formula; system; method; remark; result
Ru(0001), with a quarter layer of O in hcp hollows (2×2); "surface Ru atom (bonded to H and 9 Ru; 1.2 Å below the adsorbate-free surface's top heavy atom) beside intact adsorbed NEt3, coverage 0.99 per nm²"; RPBE ΔSCF on r2SCAN+rVV10 geometries; its lab check passed, but had no case like this; "Ru 3d5/2 core-level binding energy relative to EF (calibrated against one experimental peak) 279.56 eV; EB(Ru 3d5/2) − EB(substrate Ru 3d5/2) -0.43 eV"
clean RuAl(110) slab; "surface Ru atom (bonded to 6 Al and 4 Ru, and to F of the adsorbate; level with the adsorbate-free surface's top heavy atom) beside reacted CF (split into C (on Al and Ru) and F (on Al and Ru)), adsorbed at a surface density of 1.00 × 10¹⁴ per cm²"; RPBE ΔSCF on r2SCAN+rVV10 geometries; "its lab check passed, but had no case like this; its calibration, in a metal, may not carry over; other products may be lower"; Ru 3d5/2 core-level binding energy relative to EF (calibrated against one experimental peak) 278.55 eV